Calculated properties

Crystal & Space group & System & Theory & Remark & Result \\
\hline
low-density a-InGaZnO$_{4}$ (ρ = 5.53 g/cm³) & - & O atom (neighbours In at 2.05 Å (which has 4 O), In at 2.21 Å (5 O), In at 2.22 Å (5 O); 3.24 Å from the defect) at an O vacancy (charge +1; the missing O was bonded to 1 In, 1 Ga and 1 Zn; nearest metals Ga at 1.9 Å, In at 2.1 Å, Zn at 2.7 Å, Zn at 2.8 Å and Zn at 3.4 Å) & r²SCAN & not checked against measurements; a learned potential made the glass; it may ionize in a larger cell; this form is never the stable one in HSE06 & ¹⁷O Fermi contact term -37.4 MHz; smallest-magnitude principal value of the ¹⁷O hyperfine tensor -26.8 MHz; ¹⁷O hyperfine coupling A$_{yy}$ (intermediate-magnitude principal value) -27.2 MHz; principal ¹⁷O hyperfine coupling constant of largest magnitude -58.1 MHz \\
metathesis reaction B(CH$_{3}$)$_{3}$ + Zn(C$_{2}$H$_{5}$)$_{2}$ → B(CH$_{2}$CH$_{3}$)(CH$_{3}$)$_{2}$ + Zn(C$_{2}$H$_{5}$)(CH$_{3}$) in the gas phase & - & - & ωB97X-D3(BJ) & - & entropy change of the reaction at 298 K and 1 bar 13.8 J/(mol K); ΔZPVE from reactants to products -0.3 kJ mol⁻¹ \\
hexagonal MoSi$_{2}$(10-11) surface reaction MoF$_{5}$(ad) + H(ad) → MoF$_{4}$(ad) + HF(ad) (Si termination) & - & - & rev-vdW-DF2 & this method puts whole depositions too far uphill; the surface itself rearranges & ΔE$_{rxn}$ (species adsorbed separately) 0.84 eV \\
α-cristobalite SiO2(101) with 4.9 single silanols per nm² & - & reaction Hf-O-H* + Ti(OMe)4 → Hf-O-Ti(OMe)3* + MeOH (next cycle's ligand exchange; following O-H* + HfCl4 → O-HfCl3* + HCl and then O-HfCl3* + H2O → O-HfCl2(OH)* + HCl and then O-HfCl2(OH)* + H2O → O-HfCl(OH)2* + HCl and then O-HfCl(OH)2* + H2O → O-Hf(OH)3* + HCl; the grafted Hf is bonded to one O and one OH of the surface), 1.63 nm² cell & transition-state theory on RPBE//r²SCAN+rVV10 & r2SCAN+rVV10 missed its lab check on barriers; the products lie above the transition state & lg(k/s⁻¹), adsorbed state → TS, at 100 °C 2.5; lg(k/s⁻¹), adsorbed state → TS, at 200 °C 4.7; lg(k/s⁻¹), adsorbed state → TS, at 300 °C 6.0; lg(k/s⁻¹), adsorbed state → TS, at 400 °C 7.0 \\
amorphous 1:3:2 indium-gallium-zinc oxide & - & Ga atom (bonded to 4 O; 3.80 Å from the defect) at an O vacancy holding one H (charge +1; as H on metal; the missing O was bonded to 1 In and 2 Ga; nearest metals Ga at 1.9 Å, Ga at 1.9 Å, In at 2.7 Å, Zn at 3.4 Å and In at 3.5 Å) & HSE06 on r²SCAN geometries & such values missed their lab check; a learned potential made the glass & nuclear quadrupole coupling constant C_Q of ⁷¹Ga -14.7 MHz \\
gaseous PtO & - & - & PBE0-D3(BJ) & - & energy of the broken-symmetry singlet relative to the triplet 32.3 kJ/mol \\
(0001)-oriented α-Al$_{2}$O$_{3}$ with a hydroxylated surface, 15.3 bridge-bonded OH per nm² & - & reaction O-H* + Si(OEt)4 → O-Si(OEt)3* + EtOH (first ligand exchange), 1.37 nm² cell & HSE06-D3(BJ)//r²SCAN+rVV10 & r2SCAN+rVV10 missed its lab check on barriers; a lower path may exist; the saddle covers only part of the step & E$_{a}$ from the adsorbed state 0.94 eV; ΔE‡ measured from the infinitely separated reactants -0.23 eV; reverse activation energy from the adsorbed products 1.45 eV; overall energy barrier including desorption (largest rise from any state to a later one) 0.94 eV \\
bare anatase TiO2(101) & - & ordered monolayer of the phosphonic acid C11H25O3P (R-PO(OH)2 → RPO3H* + H*, R = undecyl, H* on a surface anion) & r²SCAN+rVV10 on rev-vdW-DF2 geometries & this kind of calculation missed its lab check; at one density or more, protons moved, so the layer isn't quite the equation's product & SAM packing density with the lowest energy per adsorbate (2.58 vs 3.45 vs 5.17) 2.58 molecules/nm² \\
fluorinated monoclinic HfO2(001), with 7.6 bridging F per nm² & - & Cl atom (bonded to Mo) of intact adsorbed MoO2Cl2, coverage 0.95 per nm² & r²SCAN+rVV10 & one of several forms of this termination; the surface is metastable, as it has a lower form; partly dissociated, with a bond stretched by over 18% & Cl–Mo bond length 2.25 angstrom; z coordinate relative to the highest non-hydrogen atom of the slab without adsorbate 3.0 angstrom \\
AlN(10-10) surface terminated by one NH$_{2}$ per top-layer Al and one H per top-layer N & - & reaction N-H* + HfCl4 → N-HfCl3* + HCl (first ligand exchange), 0.93 nm² cell & transition-state theory on r²SCAN+rVV10 & this method missed its lab check on barriers; other bonds change too; the products lie above the transition state & lg(k/s⁻¹), adsorbed state → TS, at 100 °C 1.5; lg(k/s⁻¹), adsorbed state → TS, at 200 °C 3.8; lg(k/s⁻¹), adsorbed state → TS, at 300 °C 5.2; lg(k/s⁻¹), adsorbed state → TS, at 400 °C 6.3 \\
Σ29 (423)[11-2] symmetric tilt grain boundary in bcc Nb & - & - & r²SCAN & - & distance from the centre of the largest interstitial void to the nearest atomic nucleus 2.21 angstrom \\
TaI$_{5}$* + AlI$_{2}$* -> TaI$_{4}$* + AlI$_{3}$* on Al-terminated Al$_{3}$Ta (110) & - & - & rev-vdW-DF2 & this method missed its lab check; the top lies below the separated reactants or products & reaction barrier referenced to the separately adsorbed reactants -0.11 eV \\
orthorhombic Au$_{3}$In$_{3}$Sr & Pmmn & r2SCAN structure, axes a < b < c & LAK + Boltzmann transport with a constant relaxation time & the same calculation in r2SCAN missed its lab check on Hall coefficients for a constant mean free path; a component's sign depends on the scattering that is assumed & ordinary low-field Hall coefficient R$_{H}$ for B ∥ a at 295 K (negative for electrons) 4.57 ×10⁻¹⁰ m³/C; weak-field ordinary Hall coefficient at 295 K with the magnetic field along the b axis 1.08 ×10⁻¹⁰ m³/C; initial slope dρ_H/dB of the ordinary Hall resistivity at 295 K for B ∥ c (negative if electron-like) 0.251 ×10⁻¹⁰ m³/C; direction-averaged ordinary low-field Hall coefficient R$_{H}$ at 295 K (negative for electrons) 1.97 ×10⁻¹⁰ m³/C \\
β-LiSn & I41/amd & r2SCAN structure & r²SCAN+SOC & - & specific Sharvin conductance, (001) plane 0.354 ×10¹⁵ S/m²; specific Sharvin conductance, (100) plane 0.360 ×10¹⁵ S/m²; specific Sharvin conductance, (110) plane 0.378 ×10¹⁵ S/m²; specific Sharvin conductance, (101) plane 0.361 ×10¹⁵ S/m²; specific Sharvin conductance, (111) plane 0.378 ×10¹⁵ S/m² \\
SiH$_{2}$Br$_{2}$(a) → SiHBr$_{2}$(a) + H(a) on the Mo(110) facet & - & - & harmonic transition-state theory on r²SCAN+rVV10//rev-vdW-DF2 & the same calculation in rev-vdW-DF2 missed its lab check on barriers; it probably has a faster way to split; the saddle is mainly another motion than the bond's breaking; further bonds break past the saddle & log10 of the forward rate coefficient in s⁻¹ at 200 °C 11.3; log10 of the forward rate coefficient in s⁻¹ at 300 °C 11.6; log10 of the forward rate coefficient in s⁻¹ at 400 °C 11.8; log10(k$_{rev}$/s⁻¹) at 300 °C, per site at unit coverages 10.9; log10 of the reactive uptake coefficient per gas-surface collision at T = 300 °C 0.0 \\
gas-phase reaction ZnMe(CF3) → Zn(CF3) + Me & - & - & r²SCAN-D4//PBE0-D3(BJ) & the same calculation in ωB97M-V missed its lab check & bond strength as the dissociation enthalpy at T = 298 K 288.7 kJ mol⁻¹ \\
an adlayer of AlCl on Co(0001) & - & 0.85 nm² cell & optB88-vdW//rev-vdW-DF2 & not checked against measurements; lies above a mixture of thinner and denser layers in rev-vdW-DF2 & ΔE$_{ads}$ per adsorbate (mean, 3.5 nm^-2, negative = exothermic) -2.67 eV; ΔE$_{ads}$ per adsorbate (mean, 4.7 nm^-2, negative = exothermic) -2.70 eV \\
CdSe & P63mc & inversion domain boundary of the type IDB* on (10-10), after sliding sideways from the ideal structure & r²SCAN & not checked against measurements & planar fault energy 93.6 mJ/m² \\
gaseous FeO⁺ & - & sextet, cation of: iron monoxide & r²SCAN-D4//ωB97X-D3(BJ) & the quartet is spin-contaminated, so the true gap may differ much & electronic energy difference E(quartet) − E(sextet) 0.62 eV \\
the aqueous equilibrium [Zn(H2O)6]²⁺ + C10H12N2O8⁴⁻ ⇌ [Zn(C10H12N2O8)]²⁻ + 6 H2O & - & ligand, in any protonation state: ethylenediaminetetraacetate & PBE0-D3(BJ)/SMD//B3LYP-D4 with 12 explicit outer waters & the same calculation in ωB97M-V/SMD missed its lab check; the method's mean absolute error on like measurements is 2.2 log units & log K for binding at 25 °C 33.9 \\
the reaction CH3N* → CH3* + N* on Al/Ir-terminated IrAl(110) & - & - & r²SCAN+rVV10//rev-vdW-DF2 & not checked against measurements & ΔE$_{rxn}$ (species adsorbed separately) 0.58 eV \\
gaseous ReCp(CO)2(PEt3) & - & - & PBE0-D3(BJ) & - & d$_{min}$(Re-C), central atom to ligand 1.887 angstrom; maximum Re-C distance between the central atom and its ligands 2.310 angstrom; d_Re-P (central atom-ligand bond) 2.323 angstrom; intrinsic atomic orbital charge on the central Re 0.40 e; atoms-in-molecules (AIM) charge of the central Re atom 1.01 e \\
amorphous hydrogenated silicon-rich nitride (SiN:H) with 13 atomic percent hydrogen (simulation cell Si$_{52}$N$_{56}$H$_{16}$) & - & reaction Si-N + HF → Si-F + H-N of one molecule with one Si-N bond, at one 1.71 Å bond picked as typical, with the attacked Si bonded to 1 H and 3 N, and the leaving N to 3 Si at angles of 115° and 118° to the bond, at the transition state & r²SCAN+rVV10 & the glass is a bond-switching model; the attacked bond doesn't fully break & Si–N distance for the scissile bond (attacked to departing atom) 1.82 angstrom; d(Si–F) between the attacked atom and the F from the molecule 2.22 angstrom; separation between the incoming molecule's F and the transferred H 1.65 angstrom; N(leaving)–H(transferred) distance 1.05 angstrom \\
gas-phase dissociative electron attachment e⁻ + TaO(OMe)3 → Ta(OMe)3⁻ + O & - & - & r²SCAN-D4//ωB97X-D3(BJ) & not checked against measurements & thermodynamic threshold (T = 0 K) 8.43 eV \\